diamond cubic silicon in Fd-3m, osmium interstitial defect, charge 0, spin 1, about Td symmetry, nucleus: Si with 4 Si at 2.35 to 2.36 Å, 5.95 Å from the atom with the most spin, mean of 12 alike; hybrid DFT (HSE06) (remark: the isotropic part lacks core polarization); isotropic ²⁹Si hyperfine coupling a: -3.68 MHz; axial ²⁹Si hyperfine coupling b (A∥ = a + 2b): -0.35 MHz
alpha-quartz SiO2 in P3221, interstitial Cu, charge 0, spin 1/2, about C2 symmetry, nucleus: Si with 4 O at 1.64 to 1.71 Å and 1 Cu at 2.33 Å, 2.33 Å from the atom with the most spin; hybrid DFT (HSE06) (remark: this charge is never the stable one; the isotropic part lacks core polarization); isotropic ²⁹Si hyperfine coupling a: -247 MHz; axial ²⁹Si hyperfine coupling b (A∥ = a + 2b): -18.1 MHz
4H-silicon carbide, titanium interstitial defect, 4H polytype, charge +2, spin 1, about C3v symmetry, nucleus: Si with 4 C at 1.78 to 2.05 Å and 1 Ti at 2.22 Å, 2.22 Å from the atom with the most spin, mean of 3 alike; hybrid DFT (HSE06) (remark: the isotropic part lacks core polarization); isotropic ²⁹Si hyperfine coupling a: 2.87 MHz; axial ²⁹Si hyperfine coupling b (A∥ = a + 2b): -3.12 MHz
β-silicon nitride, germanium at the nitrogen position, charge -2, spin 1/2, on the N site with 3 Si at a mean 1.74 Å, about Cs symmetry, nucleus: Si with 4 N at 1.72 to 1.74 Å, 4.54 Å from the atom with the most spin; DD-PBE0 on HSE06 geometries (remark: this charge is never the stable one; the isotropic part lacks core polarization); isotropic ²⁹Si hyperfine coupling a: -60.9 MHz; axial ²⁹Si hyperfine coupling b (A∥ = a + 2b): -3.57 MHz
zinc-blende SiGe in F-43m, vacancy of Si next to interstitial H, an ordered alloy, charge -1, spin 1, about C3v symmetry, nucleus: Si with 4 Ge at 2.40 Å, 6.14 Å from the atom with the most spin, mean of 3 alike; DD-PBE0 on HSE06 geometries (remark: the isotropic part lacks core polarization); isotropic ²⁹Si hyperfine coupling a: -4.39 MHz; axial ²⁹Si hyperfine coupling b (A∥ = a + 2b): -0.68 MHz
sinoite (disilicon dinitride oxide), iron at the silicon position, charge 0, spin 2, about C1 symmetry, nucleus: Si with 1 O at 1.62 Å and 3 N at 1.72 to 1.73 Å, 3.14 Å from the atom with the most spin; PBEsol on HSE06 geometries (remark: the isotropic part lacks core polarization); isotropic ²⁹Si hyperfine coupling a: -4.01 MHz; axial ²⁹Si hyperfine coupling b (A∥ = a + 2b): -0.65 MHz